r²SCAN+rVV10 gives the (110) facet of Cd₃Si₆As₈ (space group P4₃32) a VBM depth below vacuum of 4.95 eV.
r²SCAN+rVV10 gives W₄Mo₃Te₆S₈ (space group P6̄) (temperature: 300) a four-phonon (4ph) share of scattering among the phonons responsible for heat transport at room temperature from the Peierls–Boltzmann equation in r2SCAN of 6.4 % and a cutoff MFP giving half of the total lattice thermal conductivity at room temperature by the BTE with the r2SCAN meta-GGA of 215.0 nm.
MPB, on r²SCAN+rVV10 with the gap of HSE06 gives Li₂C₂ (space group Immm) a shortest wavelength with anomalous dispersion in a waveguide of 760 nm.
r²SCAN+rVV10 predicts that TlBiW2O8 (space group C2/c) has an E_form of -2.05 eV atom⁻¹.
HSE06 gives PON (space group I2₁2₁2₁) a calculated E_g of 6.74 eV.
r²SCAN+rVV10 predicts that rhombohedral NdOF has a shear modulus of 63 GPa and an elastic modulus (E) of 164 GPa.
r²SCAN+rVV10 predicts that the (101̄) facet of In₄Al₁₅BAs₂₀ (space group P1) has a γ_surf of 0.82 J/m^2.
r2SCAN gives LiCa3Al6O12 (space group P63mc) a bulk modulus B of 49 GPa.
r²SCAN+rVV10 gives chalcopyrite ZnGeAs₂ (temperature: 300) a LTC in the direction of easiest heat flow at room temperature from the phonon Boltzmann equation at the r2SCAN level of 21.21 W/m-K, an average lattice thermal conductivity κ_L at room temperature without isotope scattering (Boltzmann transport equation, r2SCAN) of 21.16 W/m-K, a four-phonon (4ph) share of scattering among the phonons responsible for heat transport at room temperature from the Peierls–Boltzmann equation in r2SCAN of 8.8 %, a cutoff MFP giving half of the total lattice thermal conductivity at room temperature by the BTE with the r2SCAN meta-GGA of 238.6 nm, an aa component of the lattice thermal conductivity tensor at room temperature (BTE with r2SCAN force constants) of 20.23 W/m-K and a b-axis κ_l at room temperature obtained by solving the BTE with the r²SCAN functional of 20.23 W/m-K. Experiment gives it a thermal conductivity of 0.114 W/(cm K) (chalcopyrite).
G₀W₀@r²SCAN predicts that Li4HgP2 (space group Cc) (start: r²SCAN, carriers: electrons) has a m_e* (G0W0, lightest direction) of 0.26 m_0, an electron effective mass m* from one-shot GW along the axis of largest mass of 2.21 m_0, an assured electron DOS mass m_de from one-shot GW of 0.29 m_0, a G0W0 Fermi surface complexity factor for electrons of 1.7 and an assured electron complexity factor (G0W0) of 0.9.
r²SCAN+U, with HSE06's ε∞ predicts that Na₃SrFe₂(PO₄)₃ (space group C2/c) has a highest zone-centre phonon wavenumber with the longitudinal-optical (LO) correction of 1179 cm-1 and a 1/ε_∞ − 1/ε_0 of 0.258.
HSE06 gives Al₄CON₂ (space group I4̄2m) a calculated E_g of 3.02 eV.
r²SCAN+rVV10 predicts that MgBeC (space group P4/nmm) has a density ρ of 2.78 g cm⁻³, a signed distance to the hull of all other phases (positive above) of 176 meV/atom and an energy of cohesion of 4.44 eV atom⁻¹.
r²SCAN+rVV10 predicts that the (201) surface of K2Hg2CdS4 (space group Pbcn) has a γ_surf of 0.40 J/m^2.
PET-OMat, anharmonic (SCPH), on a structure that the potential relaxed and DFT didn't predicts that MgCdI4 (space group I-4) (temperature: 300) has a degree of anharmonicity σ at room temperature from SCPH with a machine-learning interatomic potential, neglecting zero-point vibrations of 0.35.
r2SCAN gives Ba₄MgGe₂N₆ (space group Fddd) a bulk modulus B of 75 GPa.
r2SCAN predicts that InBi (space group I4₁md) has a hyperbolic bandwidth of 0.00 eV, a C* of 1, a CIELAB lightness of 89, a red–green coordinate a* of 1, a color coordinate b* of -1 and a lowest principal plasma energy of 4.45 eV.
r2SCAN gives the (021) facet of ordered PbZr₀.₇₅Ti₀.₂₅O₃ (space group Pm) a γ_surf of 0.99 J/m^2.
DD-r²SCANH gives BeB₂O₄ (space group P2₁/c) a lowest direct band-to-band transition energy minus band gap in DD-r2SCANH of 0.10 eV.
HSEsol predicts that galenobismutite (PbBi₂S₄) has a net magnetic moment μ of 0.00 Bohr magnetons per atom.
HSE06 predicts that corundum-type Co₂O₃ has an E_form of -1.27 eV atom⁻¹.
r²SCAN+rVV10 predicts that Cu₃GeS₄ (space group P4̄3m) has a bulk modulus B of 91 GPa.
Boltzmann equation in PET-MAD, on a structure that the potential relaxed and DFT didn't gives ZnAl₂O₄ (space group Fd3̄m) (temperature: 300) a κ_C/(κ_P + κ_C) at room temperature (phonon BTE, ML potential) of 3.44 %, a fraction of the scattering of heat-carrying phonons arising from four-phonon (4ph) processes at room temperature in a Boltzmann transport calculation with a machine learning interatomic potential (MLIP) of 2.4 %, a Λ at κ_cum/κ_L = 0.5 (MLP-based phonon BTE, 300 K) of 82.5 nm, a lattice thermal conductivity along the a axis at room temperature from the Boltzmann transport equation with a machine learning interatomic potential of 25.83 W/m-K, a κ_L along b at room temperature (BTE, MLIP) of 25.83 W/m-K and a κ_L along c at room temperature (MLIP-BTE) of 25.83 W/m-K. In experiments on ZnAl2O4 (Fd-3m), the thermal conductivity is 27.3 W/(m K) (ceramic, 97.0% dense, xenon flash).
r²SCAN, from the Fermi surface predicts that Cu3SeS2 (space group P-3m1) has a mean intraband plasma frequency of 3.27 eV.